HfNF [R-3m]
functional: r2SCAN
electronic permittivity by r2SCAN: 5.09

AgAuF4 (silver tetrafluoroaurate) [I4/mcm]
functional: r2SCAN
electronic permittivity by r2SCAN: 3.21

HfB2O5 [Pnnm]
functional: r2SCAN
electronic permittivity by r2SCAN: 3.12

Bi2Pb3Si3O12 [P2_1]
functional: r2SCAN
electronic permittivity by r2SCAN: 4.28

4H-indium phosphide
functional: r2SCAN
electronic permittivity by r2SCAN: 9.53
expt.: InP (F-43m): electronic permittivity = 9.61 (300 K)

AlGaP2 [P6_3mc]
functional: r2SCAN
electronic permittivity by r2SCAN: 8.39

Y3CHSe2 [R3m]
functional: r2SCAN
electronic permittivity by r2SCAN: 9.99

Ga4SeS5 [P1]
functional: r2SCAN
electronic permittivity by r2SCAN: 5.80